First-principles data

Hf3TaS2Se4Te2 [P3m1]
functional: rev-vdW-DF2
heat of formation: -1.03 eV/atom

CuNi3Au3In3 [P3m1]
functional: PBEsol
lattice constant a: 4.261 angstrom
lattice constant c: 10.51 angstrom
theoretical density: 11.81 g/cm³
average nearest-neighbor distance ⟨dNN⟩: 2.568 angstrom

Cu2Co7Ni [P3m1, no. 156], at 20 gigapascals
functional: PBEsol
density of states N(E) averaged over approximately EF ± 0.2 eV: 0.799 states/eV per atom
DOS spin polarization near EF: -58.69 %
highest spin magnetic moment among all atomic sites: 1.566 Bohr magnetons

CdHgZn2S4 [Ama2]
functional: HSE06
theoretical density: 5.226 g/cm³
average nearest-neighbor distance ⟨dNN⟩: 2.397 angstrom
lattice constant a: 8.021 angstrom
lattice constant b: 8.045 angstrom
lattice constant c: 11.27 angstrom